We ran DFT-r2SCAN on SrRh5Si3 in Cmcm and found that its net moment is 0.0 μB per atom.

When hafnium cobalt silicide (Hf3Co4Si4) in Immm is calculated with DFT-PBE, the net moment is 0.0 μB per atom.

We ran DFT-HSE06 on barium lanthanum rhenium oxide (Ba2LaReO6) in I4/m and found that its net moment is 0.0 μB per atom.

We ran DFT-r2SCAN on silver palladium bromide (Ag2PdBr6) in P-31c and found that its net moment is 0.0 μB per atom.

We ran r2SCAN+rVV10 on cesium hexachlorobismuthate(III) (Cs3BiCl6) in P42/m and found that its net moment is 0.0 μB per atom.

When NpOSe in P4/nmm is calculated with DFT-r2SCAN (remark: the magnetic order is undecided), the net moment is 1.0 μB per atom.

When yttrium hafnate (Y2Hf2O7) in Cm is calculated with DFT-r2SCAN, the net moment is 0.0 μB per atom.

When potassium lithium iron iodide (K2LiFeI6) in P21/c is calculated with r2SCAN+rVV10, the net moment is 0.0 μB per atom.

When Al2PbAs2S in P63mc is calculated with DFT-r2SCAN, the net moment is 0.0 μB per atom.

When thorium ruthenium boride (ThRu2B2) in Fddd is calculated with DFT-PBE, the net moment is 0.0 μB per atom.

When NaB3O5 in Cc is calculated with DFT-PBE, the net moment is 0.0 μB per atom.

When the Gd-Cu compound Gd2Cu7 in Cmcm is calculated with DFT-PBE, the net moment is 0.0 μB per atom.

We ran DFT-r2SCAN on copper iron disulfide (CuFeS2) in P1 and found that its net moment is 0.2 μB per atom.

When uranium nickel antimonide (UNiSb) in F-43m is calculated with DFT-PBE, the net moment is 0.0 μB per atom.

We ran r2SCAN+rVV10 on the K-Cu-Ga compound KCu4Ga2 in R-3m and found that its net moment is 0.0 μB per atom.

When Heusler Ni2TaGa is calculated with r2SCAN+rVV10, the net moment is 0.0 μB per atom.